Calculated properties

Within PBE+U, Co1 F4 Li1 [Pnc2] is found to have a total magnetic moment per atom of 0.00 μB per atom.
Li14 Si5 [R-3m] was studied in GGA-PBE, where its total magnetic moment per atom equals 0.00 μB per atom.
Ca1 H2 S2 [P-3m1] was studied in r2SCAN+rVV10, where its total magnetic moment per atom equals 0.00 μB per atom.
YCo6 [I4/mmm] was studied in r²SCAN, where its total magnetic moment per atom equals 1.40 μB per atom.
Within HSE, Fe2 O3 [C2/m] is found to have a total magnetic moment per atom of 0.00 μB per atom. Experiment gives Fe2 O3 (γ, Fd-3m) a saturation moment per atom of 0.49 μB (approximate).
Ni1 Sb1 V6 [Pm-3] was studied in r²SCAN, where its total magnetic moment per atom equals 0.48 μB per atom.
Within r2SCAN+U, Cd1 Cl6 Fe2 O1 [R-3] is found to have a total magnetic moment per atom of 0.00 μB per atom.
La1 Mn2 O6 Ra1 [P4/mmm] was studied in r²SCAN, where its total magnetic moment per atom equals 0.70 μB per atom.
BaMg2P2 [P-3m1] was studied in rev-vdW-DF2, where its total magnetic moment per atom equals 0.00 μB per atom.
Ge6 La2 Y1 [Cmmm] was studied in r²SCAN, where its total magnetic moment per atom equals 0.00 μB per atom.
Within r²SCAN, Ga3 Si3 Sr1 [Pm-3n] is found to have a total magnetic moment per atom of 0.00 μB per atom.
Ge1 Hf2 Ir1 [Cmc21] was studied in GGA-PBE, where its total magnetic moment per atom equals 0.00 μB per atom.